DFT results

Calculations on V$_{\mathrm{S}}$[0] (next to 2 Sn and 1 Ti) in titanium tin tantalum sulfide TiSnTaS$_6$ [Cm, monoclinic] (27-atom cell) with rVV10 yield a N(E) within ~0.4 eV of E$_F$ of 0.252 states/eV per atom.
With r2SCAN, we obtain for Si substituting for Sb in GaAlSb2 [C222] (1 in 16) an energy of substitution of 0.56 eV.
With r2SCAN, we obtain for TiV3O8 [Immm] a formation energy of -2.82 eV atom⁻¹.
With PBEsol, we obtain for BaCa$_2$LaAg$_4$ intermetallic [R$\bar{3}$m, rhombohedral] a N(E) within ~0.4 eV of E$_F$ of 0.693 states/eV per atom.
With HSE06, we obtain for V$_{\mathrm{Pd}}$[0] (next to 3 Cu, 1 Ni and 8 Pd) in Pd$_6$NiCu intermetallic [C2/m, monoclinic] (32-atom cell) (remark: doubtful) a net μ$_{spin}$ per cell of 11.47 μ_B.
Calculations on a (10-11) film of CoNi2Al2 (about 9 Å thick (on the ordered crystal's own axes), with In for the outermost Al) with r2SCAN (remark: doubtful) yield a spin polarization near the Fermi level of -42.69 % and a largest local spin magnetic moment μ$_{spin}$ of 1.656 μ_B.
Calculations on the indium aluminum telluride InAlTe$_3$ [P2$_1$/c, monoclinic] with HSE12+SOC yield a calculated minimum direct band gap of 1.482 eV.
With r²SCAN+SOC, we obtain for Au$_{\mathrm{Ta}}$[0] in TaAu$_4$ intermetallic [C2/m, monoclinic] (30-atom cell) a N(E) within ~0.4 eV of E$_F$ of 0.469 states/eV per atom.